DFT results

monoclinic NbOBrI2 (C2/m) by CAM-B3LYP => calculated widest gap near the Fermi level 3.943 eV, calculated gap between filled and empty levels 3.943 eV
hexagonal Ce2Li3C4O12F (P6_3/mmc) by GGA-PBEsol (remark: doubtful) => density of states within about 0.4 eV of the Fermi level 0.620 states/eV per atom